First-principles data

Task: estimate the harmonic transition-state theory on RPBE//rev-vdW-DF2 result for the reaction CH3OH* → CH3O* + H* on Ru(10-11).
Answer: log10 of the forward rate constant in s⁻¹ at 200 °C 7.0, log10 of the forward rate constant in s⁻¹ at 300 °C 8.0, log10 of the forward rate constant in s⁻¹ at 400 °C 8.7, log10 of the reverse rate constant in s⁻¹ at 300 °C, per site at unit coverages 1.7 and base-10 logarithm of the reactive sticking coefficient at 300 °C -6.5

Q: What does PBEsol on r²SCAN+rVV10 geometries give for TiO2:Al,H (rutile, 1 Al_Ti + 1 H_i in 8 f.u.) (most energetically favorable configuration examined, (101) film epitaxially constrained to the SnO2 lattice, symmetry P1, ideal rutile parent-cell axes) (remark: not checked against measurements; for one orientation of the dopants)?
A: The average a-axis dynamical effective charge of oxygen is -2.52 e, the average O Born charge Z* parallel to b is -2.47 e, the site-averaged BEC of O along c is -3.24 e, the average a-axis dynamical effective charge of hydrogen is 0.58 e, the average H Born charge Z* parallel to b is 0.70 e and the site-averaged BEC of H along c is 0.44 e.

Task: estimate the r2SCAN result for m-Hf0.5Zr0.5O2 (space group P21/c) with substitutional Al at 12.5% of cation sites and F at 6.25% of anion sites (fully relaxed Hf14Zr14Al4O60F4 supercell, one special quasi-random structure) (remark: not checked against measurements).
Answer: mean optical dielectric constant 4.41

Task: estimate the ωB97M-V//ωB97X-D3(BJ) result for the gas-phase dissociative electron attachment e⁻ + HfCl(NMe2) → Hf(NMe2) + Cl⁻ (remark: not checked against measurements; the spin-orbit correction may lower a closed shell slightly too much).
Answer: reaction threshold energy from thermochemistry at 0 K 1.65 eV

Q: What does DD-r²SCAN give for C on the N site in c-BN (most stable configuration of each charge state) (remark: not checked against measurements)?
A: The relaxation volume in charge state 0 is 2.3 Å3, the formation energy sensitivity to equibiaxial tensile strain in the (001) plane for the defect with charge 0, ∂E_form/∂ε is -91 meV/%, the lowest slope of formation energy vs. tensile strain among defect orientations, uniaxial stress along [110], charge 0 is -57 meV/% and the maximum ∂E_form/∂ε over orientations, uniaxial tension along [110] with lateral relaxation, charge state 0 is -35 meV/%.

Q: What does r2SCAN give for an O atom (bonded to 2 Ga and 1 Zn; to 1 In, 1 Ga and 1 Zn without the defect; 1.89 Å from the defect) at an O vacancy holding one H (charge -1; as H on metal; the missing O was bonded to 2 Ga and 1 Zn; nearest metals Ga at 1.7 Å, Ga at 1.9 Å, Zn at 2.4 Å, Ga at 2.6 Å and Ga at 3.7 Å) in amorphous multicomponent oxide with In, Ga and Zn cations in a mole ratio of 2:1:1 (remark: not checked against measurements; a learned potential made the glass; the structure isn't a minimum in HSE06; metals trap two of the electrons, and in HSE06 such forms are almost never as stable as charge +1; without the cell's charged background, about 0.2 eV higher per unit of positive charge; with the core hole its sign may differ)?
A: The initial-state chemical shift of the O 1s binding energy from its mean in the defect-free film is 0.28 eV and the O 1s binding energy shift in the initial-state approximation, relative to the same atom without the defect is -0.11 eV.

Task: estimate the r2SCAN result for monoclinic (P21/c) ZrO2 with N on 3.12% of the anion sites and H on 3.12% of the anion sites (σ = 0, Zr32O60N2H2 supercell) (remark: not checked against measurements).
Answer: shortest cell edge in the pseudocubic setting 5.165 Å, bpc (apc ≤ bpc ≤ cpc) 5.216 Å and largest pseudocubic lattice parameter 5.336 Å

Task: estimate the HSE06 on r²SCAN geometries result for a Zn atom (bonded to 4 O at 1.87 to 2.09 Å) in amorphous In-Zn oxide (In:Zn = 1:3) (defect-free, quenched sample 1) (remark: such values missed their lab check; a learned potential made the glass; the sign means little, as η is near 1).
Answer: nuclear quadrupole coupling constant C_Q of ⁶⁷Zn -21.3 MHz

Q: What does HSE06 ΔSCF on r²SCAN+rVV10 geometries give for a Cl atom (in CH3Cl2Si; bonded to Si) of reacted SiMeCl3 (split into CH3Cl2Si (on Al and O) and Cl (on Al)) on pristine (0001) facet of α-phase Al2O3 (surface coverage 0.73 nm⁻²) (remark: its lab check passed, but had no case like this; other products may be lower)?
A: The Cl 2p3/2 core-level binding energy (CLBE, from the surface's pre-adsorption vacuum level, aligned to one measured peak) is 204.89 eV.

Q: What does optB88-vdW//rev-vdW-DF2 give for the surface reaction CCHCH2CCCHCHC_ads → CHCHCCCH2CHC_ads + C_ads over Ir(111) (remark: not checked against measurements)?
A: The surface reaction energy ΔE, each adsorbate in its own cell is 0.44 eV.

Q: What does r²SCAN+rVV10 give for the band of the Si-C stretch of CH3 bonded to Si (mixed with the rock of CH3 bonded to Si; 2 modes per cell) at the reacting site after the step O-H* + SiMe2(NMe2)2 → O-SiMe2(NMe2)* + HNMe2 on hydroxylated m-HfO2(-111) surface (OH coverage: 2.3 nm⁻² terminal, 2.3 nm⁻² bridging) (computational cell 1.3 nm² in area) (remark: the product may have lower forms)?
A: The average bond length for the stretching mode is 1.871 Å, the Cartesian force constant of the bonded pair projected onto the bond axis is 14.5 eV/Å² and the band composition (share of the assigned motion) is 47 %.

Q: What does PBEsol + Boltzmann transport give for alpha′-Ag3In (Pm-3m) (remark: the same calculation in r2SCAN missed its lab check)?
A: The carrier mean free path of the electrons at 295 K, as the ρλ product over the electron-phonon resistivity is 17.8 nm and the current-weighted electron mean free path at 295 K is 18.8 nm.